Calculated properties

* bcc Mo bicrystal with Ge at its Σ3 (110) twist boundary, one segregated atom for every 0.84 nm² of boundary: RPBE (remark: the same calculation in r2SCAN missed its lab check) segregation energy at the most stable site, relative to a substitutional site in bulk Mo (negative = favorable segregation) -0.17 eV
* S diffusion along the coincidence interface of Cu(111) with two sheets of 2H-MoS2, 19:12 surface unit cells, twist angle 6.6°, in-plane strain in MoS2 of -0.2% and -0.2%: RPBE+D4 (remark: the same calculation in r2SCAN missed its lab check; an idealized interface) relative energy of substitutional S, referenced to the most stable S state there 0.00 eV, energy difference between the substitutional S–vacancy pair on Cu sites and the most stable state of S there 0.49 eV
* unpassivated clean GaAs(110) surface, reaction PH3(g) → PH2* + H* (dissociative adsorption; PH2 goes to the In atom and H to the As atom) at two bonded surface atoms (bare In and bare As), 1.35 nm² surface cell: ωB97M-V//r2SCAN+rVV10 (remark: not checked against measurements; the adsorbed state is at another site) adsorption energy before reaction, E(adsorbed) − E(separated) -0.77 eV
* interstitial H near the Ge(110)/GeO2 interface, d = 1.8 Å from interface 2 into a-GeO2, bonding: 1 O (q = +1), 1 O (q = -1): HSE06 (remark: one site in one model; its depth differs with its charge) spin-only total magnetic moment of the supercell, charge state +1 0.00 μB, shortest bond length of the H atom, to O, charge state +1 1.022 Å, intrinsic atomic orbital (IAO) partial charge of H in charge state +1 0.38 e